DFT results

Calculations on a single interstitial Ca atom in a-Zn2SiO4 (charge +2, Fermi level at the gap centre, ⟨lowest-energy site⟩ averaged over the simulation cells) with DD-PBE0 on r2SCAN geometries (remark: not checked against measurements; a learned potential made the glass) yield a solution energy with a gas-phase Ca atom as reference of -7.73 eV.

With PBEsol on r2SCAN geometries, we obtain for Ni_Ti in Ti2AlC (P6_3/mmc, No. 194) (remark: not checked against measurements) a solution energy of Ni relative to bulk Ni and bulk Ti of 2.46 eV.

With optB86b-vdW on r2SCAN geometries, we obtain for Cr on Mo's site in MoSi2 (I4/mmm) (remark: not checked against measurements; may not be converged with the cell's size) a solution energy of Cr relative to bulk Cr and bulk Mo of 0.62 eV.

With r2SCAN meta-GGA, we obtain for Cd on Ta's site in TaSi2 (P6222) (rich limits set by the pure elements or spontaneous vacancies, ignoring other compounds) (remark: not checked against measurements) a dissolution energy of Cd from bulk Cd (Ta-rich) of 4.76 eV and a dissolution energy of Cd from bulk Cd (Si-rich) of 3.39 eV.

With PBEsol on r2SCAN geometries, we obtain for interstitial Zn in IrSi (Pnma) (remark: not checked against measurements) a solution energy of Zn relative to bulk Zn of 2.20 eV.

With optB86b-vdW on r2SCAN geometries, we obtain for Pd on V's site in VN (P-6m2) (rich limits set by the pure elements or spontaneous vacancies, ignoring other compounds) (remark: not checked against measurements) a dissolution energy of Pd from bulk Pd (V-rich) of 5.41 eV and a dissolution energy of Pd from bulk Pd (N-rich) of 2.67 eV.

With PBEsol on r2SCAN geometries, we obtain for Os_C in dimolybdenum carbide (Mo2C) (Pbcn, No. 60) (remark: not checked against measurements) an Os impurity formation energy, referenced to bulk Os and diamond of 5.96 eV.

Calculations on a single Ni impurity atom in glassy SiO2 with 1 OH group to 6 Si (charge -1, Fermi level at the gap centre, ⟨lowest-energy site⟩ averaged over the simulation cells) with r2SCAN+rVV10 on r2SCAN geometries (remark: not checked against measurements; the glass is a bond-switching model; the glass settled further in some cells) yield a solution energy relative to bulk Ni of 4.04 eV and a solution energy with a gas-phase Ni atom as reference of -0.80 eV.

With RPBE on r2SCAN geometries, we obtain for Sb_Ta in tantalum carbide (TaC) (Fm-3m, No. 225) (remark: not checked against measurements) a solution energy of Sb relative to bulk Sb and bulk Ta of 6.18 eV.

Calculations on Pt_Ta in Ta4N5 (I4/m, No. 87) with PBEsol on r2SCAN geometries (remark: not checked against measurements) yield a solution energy of Pt relative to bulk Pt and bulk Ta of 5.80 eV.

Calculations on Zn on Nb's site in Nb2N (P-31m) (rich limits set by the pure elements or spontaneous vacancies, ignoring other compounds) with PBEsol on r2SCAN geometries (remark: not checked against measurements) yield a dissolution energy of Zn from bulk Zn (Nb-rich) of 2.37 eV and a dissolution energy of Zn from bulk Zn (N-rich) of 0.77 eV.

With r2SCAN+rVV10, we obtain for one Ne atom in HfAl2O5 in the amorphous state (most stable site in a single supercell, center 2.37 Å from the nearest unperturbed host atom, shortest guest–host distance d(Ne–O) = 2.45 Å) (remark: not checked against measurements; a learned potential made the glass) an E_sol (vs. free gas, < 0 if bound) of 0.48 eV and a zero-point energy correction to the solution energy of 0.04 eV.

Calculations on an extra La atom in amorphous Ta75Si25 (relaxed from the largest voids, mean over sites) with r2SCAN meta-GGA (remark: not checked against measurements; a learned potential made the glass) yield a solution energy relative to bulk La of 3.23 eV.

With HSE06 on r2SCAN geometries, we obtain for Ca interstitial in a-SiOCN with 11% H (charge +2, Fermi level at the gap centre, ⟨lowest-energy site⟩ averaged over the simulation cells) (remark: not checked against measurements; the glass is a bond-switching model) a solution energy with a gas-phase Ca atom as reference of -3.25 eV.

Calculations on Ir_i in trimolybdenum silicide (Mo3Si) (Pm-3n, No. 223) with r2SCAN meta-GGA (remark: not checked against measurements) yield a solution energy of Ir relative to bulk Ir of 5.78 eV.

With PBEsol on r2SCAN geometries, we obtain for Na_i in ditantalum nitride (Ta2N) (P-31m, No. 162) (remark: not checked against measurements) a solution energy of Na relative to bulk Na of 8.73 eV.

With r2SCAN meta-GGA, we obtain for P trapped at a vacancy of Si in RhSi (Pnma) (P next to 6 Rh and 2 Si, including the vacancy's formation, P taken from P2 gas, removed Si referred to the pure element) (remark: not checked against measurements) a solution energy without ZPE correction of -0.78 eV and an E_sol (with ZPE) of -0.75 eV.

With r2SCAN+rVV10 on r2SCAN geometries, we obtain for a single interstitial Ir atom in a-MgSiO3 (charge -1, Fermi level at the gap centre, ⟨lowest-energy site⟩ averaged over the simulation cells) (remark: not checked against measurements; a learned potential made the glass) a solution energy relative to bulk Ir of 4.47 eV and a solution energy with a gas-phase Ir atom as reference of -3.11 eV.

With r2SCAN meta-GGA, we obtain for Si_Hf in hafnium (Hf) (P6_3/mmc, No. 194) (remark: not checked against measurements) a solution energy of Si relative to bulk Si of -0.59 eV.

Calculations on one He atom in amorphous SiOₓ with x = 1.75 (modelled as Si40O70) (at one cell's lowest site, centred 3.08 Å from the nearest atom of the undisturbed glass, closest contact He to O 3.10 Å) with r2SCAN on r2SCAN+rVV10 geometries (remark: not checked against measurements; the glass is a bond-switching model) yield an E_sol (vs. free gas, < 0 if bound) of -0.01 eV.

Calculations on Sc_Nb in niobium trialuminide (NbAl3) (I4/mmm, No. 139) (Δμi ≤ 0 and vacancy E_f ≥ 0 as the only bounds on the rich limits, no limits from other compounds) with PBEsol on r2SCAN geometries (remark: not checked against measurements) yield a dissolution energy of Sc from bulk Sc (Nb-rich) of 0.44 eV and a dissolution energy of Sc from bulk Sc (Al-rich) of -1.25 eV.

With PBEsol on r2SCAN geometries, we obtain for Ge_Si in trinickel silicide (Ni3Si) (Pm-3m, No. 221) (Δμi ≤ 0 and vacancy E_f ≥ 0 as the only bounds on the rich limits, no limits from other compounds) (remark: not checked against measurements) a dissolution energy of Ge from bulk Ge (Ni-rich) of -1.34 eV and a dissolution energy of Ge from bulk Ge (Si-rich) of 0.78 eV.

With RPBE on r2SCAN geometries, we obtain for Bi_Ti in TiAlN2 (I4_1/amd, No. 141) (ordered phase of the alloy) (remark: not checked against measurements) a solution energy of Bi relative to bulk Bi and bulk Ti of 9.21 eV.

With RPBE on r2SCAN geometries, we obtain for an extra Zn atom in amorphous Ta50C25N25 (relaxed from the largest voids, mean over sites) (remark: not checked against measurements; a learned potential made the glass) a solution energy relative to bulk Zn of 1.07 eV.